With transition-state theory on r2SCAN on r2SCAN+rVV10 geometries, we obtain for one Ar atom in SiO2 in the amorphous state (remark: not checked against measurements; a learned potential made the glass; uncertain by an order of magnitude or more) a log₁₀[P/(mol m⁻¹ s⁻¹ Pa⁻¹)] for the dilute gas at 25 °C, 5-cell median of -37.9, a log₁₀[P/(mol m⁻¹ s⁻¹ Pa⁻¹)] for the dilute gas at 200 °C, 5-cell median of -29.1, a log₁₀[P/(mol m⁻¹ s⁻¹ Pa⁻¹)] for the dilute gas at 400 °C, 5-cell median of -24.6 and a log₁₀[P/(mol m⁻¹ s⁻¹ Pa⁻¹)] for the dilute gas at 900 °C, 5-cell median of -20.1. With transition-state theory on r2SCAN+rVV10, we obtain for one NH3 molecule in amorphous hydrogenated silicon nitride (SiN:H) with 20 atomic percent hydrogen (simulation cell Si44N62H26) (passing through one cell's bottleneck ring (7 Si, 7 N), centered 1.45 Å from the nearest glass atom before insertion, nearest contact H···H = 1.67 Å) (remark: not checked against measurements; the glass is a bond-switching model; bonds of the glass change; for the intact gas, which may also react with the glass; a lower path may be missing; uncertain by an order of magnitude or more; a real film may be far more permeable) a log10 P at 200 °C for that cell (dilute-gas permeability P in mol/(m·s·Pa)) of -44.7 and a log10 P at 400 °C for that cell (dilute-gas permeability P in mol/(m·s·Pa)) of -36.1.